Simulation summary

NbWS$_2$Se$_2$ (space group C2/m, #12), 2D form, 1 layer by optB88-vdW -> electronic density of states near the Fermi level (within about 0.2 eV) 0.534 states/eV per atom
TaW$_6$ (space group I4/mmm, #139), (101)-oriented surface, 9.4 Å film by DFT (r2SCAN) -> electronic density of states near the Fermi level (within about 0.2 eV) 0.811 states/eV per atom
Fe2RhAu (space group I4/mmm) by PBEsol+SOC -> electronic density of states near the Fermi level (within about 0.2 eV) 0.695 states/eV per atom, maximum atom-resolved spin moment 2.830 μB, largest magnitude of the atomic orbital moment μ$_L$ 0.054 μB
ScHfAu4, (010) film, about 9 Å thick ({100} on the underlying tetragonal axes) by GAM -> electronic density of states near the Fermi level (within about 0.2 eV) 0.646 states/eV per atom